Simulation summary

r2SCAN meta-GGA run on Cs2ScTlI6 (R-3), selenium-for-iodine substitution, substitution level 1/18 finished: substitutional energy = 1.6 eV